Computed values

We ran DFT (LDA) on monoclinic Rb2ScSe4Y [P2/m, monoclinic] and found that its calculated smallest valence-to-conduction band gap at the same k-point is 1.460 eV. When monoclinic ordered LaYP0.5Sb0.5Bi [P2/m, monoclinic] is calculated with HISS, the cell volume per atom is 31.3 Å^3/atom. When tetragonal Ag2AsCuTe4 [I-4, tetragonal] (+2% biaxial strain in the (110) plane, other dimensions held) is calculated with DFT-PBEsol (remark: without LO-TO splitting), the ω_max(Γ) is 178 cm-1. When trigonal ordered Hf0.6Zr0.4S1.2Se0.8 [P3m1, trigonal] (at 1 GPa) is calculated with r2SCAN+D3(BJ), the lowest optical-branch frequency at the BZ center (negative for an imaginary mode) is 15.26 cm-1. When rhombohedral ordered Sc0.5In0.25Ga0.25N [R3m, rhombohedral] (+0.8% uniaxial strain along [0001]) is calculated with DFT-r2SCAN, the E_strain is 0.807 meV/atom and the stress along the uniaxial loading direction (positive for tension) is 3.131 GPa. We ran PET-MAD-S 1.6 (machine-learned potential) on cubic AgBiBr6Fr2 [Fm-3m, cubic] and found that its formation energy from the elements is -1.40 eV/atom. When hexagonal AuBaGe [P6_3/mmc, hexagonal] is calculated with DFT-r2SCAN, the cell volume per atom is 28.2 Å^3/atom. We ran DFT (LDA) on tetragonal AgBrCs2 [P4/mmm, tetragonal] and found that its conduction-band effective mass is 0.32 m0. We ran DFT-r2SCAN on trigonal Mn2S6Ti [P-3m1, trigonal] and found that its max. atomic spin moment ms is 3.183 μB. We ran DFT-HSE06 on monoclinic yttrium digermanate [C2/m, monoclinic] (remark: without LO-TO splitting) and found that its ω_max(Γ) is 977 cm-1. When CaAu [Cmcm] is calculated with DFT (LDA), the calculated bandgap energy is 0.00 eV. When rhombohedral CdCu2Se5Zn2 [R3m, rhombohedral] is calculated with DFT-PBEsol, the lowest optical-branch frequency at the BZ center (negative for an imaginary mode) is 26.98 cm-1.